Computed values

* La4AgZn2Al (R-3m): LDA density of states within about 0.4 eV of the Fermi level 0.918 states/eV per atom